When thermal ALD of Rh on Rh(111) from Rh(hfac)(CO)2, then N2O (doses: 10 Pa for 2 s then 100 Pa for 10 s, with 5 s purges, hfac: hexafluoroacetylacetonate) is calculated with a mean-field microkinetic model on RPBE//rev-vdW-DF2 (worse than guessing on published processes) (remark: this model missed its lab check; the model has no sink for the precursor's carbon, so any that stays limits growth; no growth of Rh; that may be false, as this functional puts deposition too far uphill), the net Rh deposition per ALD cycle at 200 °C is 0.00 atoms/nm², the net Rh deposition per ALD cycle at 300 °C is 0.00 atoms/nm² and the net Rh deposition per ALD cycle at 400 °C is 0.00 atoms/nm².